Within HISS + one-dimensional multiphonon theory with HSE06 coupling, Hg on Al's site in alpha-Al2O3 (space group R-3c) (net spin 0 μB at charge -1 and 1 μB at charge -2) (remark: such values missed their lab check badly, and real capture can be far faster) is found to have a direct multiphonon capture cross-section at 300 K (electron capture at charge -1) of 1.5e-15 cm².